First-principles data

Q: What does DD-PBE0 on HSE06 geometries give for a manganese-for-silicon substitution (Mn_Si) in beta-Si3N4 (P63/m, hexagonal) (charge +1, spin 1, about Cs symmetry, nucleus: Si with 4 N at 1.72 to 1.77 Å, 3.11 Å from the atom with the most spin, mean of 2 alike)?
A: The Voronoi spin population of the atom is 0.007 electrons.

Q: What does r2SCAN+rVV10 give for the reaction InCl3(g) → InCl2* + Cl* (dissociative adsorption; the two halves go to neighbouring atoms of two dimers in one row) at whichever two nearby dimer atoms give the lowest path (bare Si and bare Si) on adsorbate-free Si(001)-(2×1) (2.36 nm² surface cell) (remark: a state with two lone dangling bonds may have a lower, spin-polarized form; other bonds change too; the path was followed in a higher electronic state)?
A: The difference in zero-point energy between the product and the separated reactants (product minus reactants) is 0.05 eV.

Task: estimate the r2SCAN+rVV10 result for the band of the antisymmetric deformation of CH3 bonded to Si (6 modes per cell) at the reacting site after the step O-H* + SiMe3(NMe2) → O-SiMe3* + HNMe2 on hydroxylated MgO(111), with 13.1 bridging OH per nm² (cell area 0.9 nm²) (remark: such values missed their lab check in r2SCAN+rVV10; the product may have lower forms).
Answer: intensity-weighted harmonic frequency ΣI_iω_i/ΣI_i 1477 cm-1 and harmonic frequency of the deuterated isotopologue (D replacing H) 1066 cm-1

Q: What does LDA give for vacancy-compensated Ba-doped Pca2₁ HfO2, Ba on 3.12% of cation sites and vacancies on 1.56% of O sites ((111) film, biaxial strain ε = +2%, one quasi-random cation arrangement in a Hf31BaO63 cell) (remark: not checked against measurements)?
A: The unit-cell edge length a is 5.246 Å, the unit-cell parameter b is 5.022 Å and the cell parameter c is 5.053 Å.